Computed values

## AuPd2Zn (Fm-3m)
DFT (r2SCAN) results
distance between the nearest palladium and gold atoms: 2.71 Å
distance between the nearest palladium and zinc atoms: 2.71 Å